## 2H-ZnS, negative charge carriers (e⁻)
r2SCAN+SOC results
peak thermoelectric power factor per relaxation time at 300 K: 1.8 ×10¹⁰ W/(m K² s)
peak thermoelectric power factor per relaxation time at 600 K: 5.0 ×10¹⁰ W/(m K² s)
peak thermoelectric power factor per relaxation time at 900 K: 8.9 ×10¹⁰ W/(m K² s)